Computed values

crystal & case & functional & energy of the S = 1 state relative to the S = 0 state [kJ/mol] & energy of the S = 2 state relative to the S = 0 state [kJ/mol] \\
\hline
gaseous Fe(C13H9)(C5H5) (C13H9 has SMILES c1ccc2c(c1)cc1cccc[c-]12) & from the crystal with space group Cmc21, 2 formula units per primitive cell & r2SCAN on an unrelaxed geometry taken from a crystal & 108 & 214 \\